Calculated properties

With r²SCAN, we obtain for hexagonal Ba1 H1 Mg1 P1 [P63mc] (-3% biaxial strain in (0001), no Poisson relaxation) an elastic strain energy of 16.69 meV per atom and an average of the two in-plane principal stresses (tension taken as positive) of -4.111 GPa.
Calculations on tetragonal Cu1 Pt4 [I4/m] (+0.8% biaxial strain parallel to (001)) with MEAM (force field) yield an elastic strain energy of 0.903 meV per atom and an average of the two in-plane principal stresses (tension taken as positive) of 1.265 GPa.
With SG4, we obtain for orthorhombic Pb2 S3 Sn1 [Immm] (+1.5% biaxial strain in (010), no Poisson relaxation) an elastic strain energy of 5.347 meV per atom and an average of the two in-plane principal stresses (tension taken as positive) of 2.277 GPa.
Calculations on tetragonal Cu5 Ni1 Pt2 [I4/mmm] (+2% biaxial strain in (100), no Poisson relaxation) with HSE yield an elastic strain energy of 11.38 meV per atom and an average of the two in-plane principal stresses (tension taken as positive) of 6.849 GPa.
With TM, we obtain for tetragonal Ga1 K1 S4 Sn1 [I-4] (-1.5% biaxial strain parallel to (001)) an elastic strain energy of 2.366 meV per atom and an average of the two in-plane principal stresses (tension taken as positive) of -0.823 GPa.
Calculations on SrBi2O4 [C2/m] (+1.5% biaxial strain in the (100) plane) with r²SCAN+D3(BJ)-ATM yield an elastic strain energy of 2.199 meV per atom and an average of the two in-plane principal stresses (tension taken as positive) of 1.274 GPa.
Calculations on trigonal Al4 In2 P3 Sb3 [P3m1] (-1% biaxial strain parallel to (11-20)) with GGA-PBEsol yield an elastic strain energy of 1.943 meV per atom and an average of the two in-plane principal stresses (tension taken as positive) of -1.191 GPa.
With BEEF-vdW, we obtain for monoclinic Bi2 Ga1 In1 S2 [Cm] (+2.25% shear, axes [001] and [010]) an elastic strain energy of 0.728 meV per atom and a stress in shear of 0.325 GPa.